Computed values

According to transition-state theory on ωB97M-V//r2SCAN+rVV10, the reaction toluidine → C7H8N* + H* (by N-H scission, opening one of the surface's Si-O bonds; toluidine = p-toluidine) on amorphous SiO2 with 4.1×10¹⁴ OH/cm² (1.45 nm² supercell, gas pressure 10 Pa) (remark: r2SCAN+rVV10 missed its lab check on sticking probabilities; one patch of a glass that a learned potential made; the product can fall back, so it assumes a further step that takes 1 s; the slab has a lower form; with estimated vibrations) has a log10(net TOF / s⁻¹) at 150 °C, without competing reactions of -11.2, a log10(net TOF / s⁻¹) at 250 °C, without competing reactions of -12.0, a log10(net TOF / s⁻¹) at 350 °C, without competing reactions of -12.5 and a log10(net TOF / s⁻¹) at 450 °C, without competing reactions of -12.9.